Within r²SCAN on r²SCAN+rVV10 geometries, a surface Mo atom (bonded to 10 Mo, and to W and Cl of the adsorbate; level with the adsorbate-free surface's top heavy atom; one of 3 alike) beside the adsorbed product of the step WCl4* → WCl3* + Cl* (earlier: WCl5 dissociates at its bond to Cl) on clean Mo(110) surface (adsorbed at an areal density of 0.89/nm²) (remark: the product may have lower forms) is found to have a ground-state partial charge on Mo from Bader analysis of 0.17 e, a final-state partial charge on Mo from Bader analysis, including the charge of the core hole of -0.30 e and a range of initial-state Mo 3d5/2 core-level shifts among like atoms (max − min) of 0.22 eV.